DFT results

regular Si-Si bond + H, near the SiO2/Si0.5Ge0.5(001) interface (Si0.5Ge0.5 strained to Si) (1.6 Å from interface 1 on the Si0.5Ge0.5 side) was studied in HSE06 (remark: one site in one model; not checked against measurements), where its energy gained by binding H, relative to interstitial H 8.4 Å into Si0.5Ge0.5, for E_F at the Si0.5Ge0.5 valence-band edge equals 0.41 eV.